DFT results

Q: What does r2SCAN give for SrNi2Ge2 (space group I4/mmm)?
A: The interband ε2 (3 eV) is 8.1 and the interband ε2 (5 eV) is 7.4.